{"compound": "monoclinic PmTaO4", "space_group": "C2/c, #15", "method": "r²SCAN", "remark": "4f levels left out", "calculated energy gap [eV]": 4.63}
{"compound": "tetragonal RuBi4I2", "space_group": "I4/m, #87", "method": "HSE06", "calculated energy gap [eV]": 1.08}